| crystal | symmetry | functional | theoretical band gap [eV] | observed |
|---|---|---|---|---|
| cubic HgRh2S4 | Fd-3m | evGW0 | 1.4 | - |
| GaZr4Sn3Te2Se2 | P21/m | DFT-r2SCAN | 0.0 | - |
| tetragonal TeO2 | P41212 | r2SCAN+rVV10 | 3.4 | TeO2 (amorphous): optical gap = 3.37 eV |
| orthorhombic Cs2RbTeF | Imma | DFT-HSE06 | 2.9 | - |
| LiZn2Be2AlS6 | Pna21 | DFT-HSE06 | 4.7 | - |
| trigonal Rb2Ba4Mn5TeO18 | P-3m1 | r2SCAN+U | 2.8 | - |
| tetragonal Ra3BaSrO(O2)4 | P4/nmm | DFT-HSE06 | 3.9 | - |
| orthorhombic BaNH | Pnna | DFT-HSE06 | 2.4 | - |
| triclinic Mg8AlTe6Se3 | P1 | HSEsol | 1.2 | - |
| tetragonal Cu4MgO5 | I4/m | r2SCAN+rVV10 | 0.7 | - |
| monoclinic LaTaO4 | C2/c | evGW0 | 6.6 | - |
| AlTe | P63/mmc | DFT-HSE06 | 1.7 | - |
| ZnBeSe2 | Pmn21 | r2SCAN+rVV10 | 2.8 | - |
| hexagonal CsLaAu2Sb2 | P63/mmc | DFT-r2SCAN | 0.0 | - |
| trigonal Ni3BeSi2 | P-3m1 | DFT-r2SCAN | 0.0 | - |
| cubic Mg2Hf3O8 | P4332 | evGW0 | 7.7 | - |